At the PBE level, a Cd_Ga center in A15 Nb3Ga (25% Cd) shows a D(E) averaged from about 0.4 eV below to about 0.4 eV above EF of 1.192 states/eV per atom.
According to PBEsol, a F_O center (next to 2 Hf and 1 Nb) in monoclinic TiHf2NbO8 (C2/m) (12.5% F) (remark: doubtful: the average over energy may be far from the value at the Fermi level itself, and can even change the other way) has a D(E) averaged from about 0.4 eV below to about 0.4 eV above EF of 0.357 states/eV per atom.
At the WC level, monoclinic Pd3AgCu2Sn2 (Pm) shows a D(E) averaged from about 0.4 eV below to about 0.4 eV above EF of 0.374 states/eV per atom.
According to PBEsol, triclinic Zn2Cd3In3 (P1) has a D(E) averaged from about 0.4 eV below to about 0.4 eV above EF of 0.344 states/eV per atom.
According to RPBE, monoclinic Ta3Nb4VC2N6 (Cm) has a D(E) averaged from about 0.4 eV below to about 0.4 eV above EF of 0.363 states/eV per atom.
At the r2SCAN level, a Hf_Zr^0 center in monoclinic ordered Hf0.2Zr0.4Ti0.4N (C2/m) (30-atom cell) shows a D(E) averaged from about 0.4 eV below to about 0.4 eV above EF of 0.364 states/eV per atom.
According to r2SCAN, orthorhombic Mg6Zn5In (Imm2) has a D(E) averaged from about 0.4 eV below to about 0.4 eV above EF of 0.299 states/eV per atom.
At the optB88-vdW level, Ga substituting for Pd in AuPdSn2 (P-3m1) (1 in 9) shows a D(E) averaged from about 0.4 eV below to about 0.4 eV above EF of 0.408 states/eV per atom.
According to PBEsol, rhombohedral FePd (iron palladium) (R-3m) has a D(E) averaged from about 0.4 eV below to about 0.4 eV above EF of 0.936 states/eV per atom, a spin polarization near EF of -61.16 % and a largest atomic spin magnetic moment of 2.843 μB. In experiments on FePd (CuAuI type, P4/mmm), the ordered moment is 2.85 μB (for Fe).
At the PBE level, orthorhombic Sc2Ta2Al3 (Cmmm) shows a D(E) averaged from about 0.4 eV below to about 0.4 eV above EF of 0.551 states/eV per atom.
At the LAK level, tetragonal ordered Hf0.5Ti0.5N (P4/mmm) shows a D(E) averaged from about 0.4 eV below to about 0.4 eV above EF of 0.409 states/eV per atom.
According to PBEsol, orthorhombic osmium diboride (Pmmn) has a D(E) averaged from about 0.4 eV below to about 0.4 eV above EF of 0.221 states/eV per atom.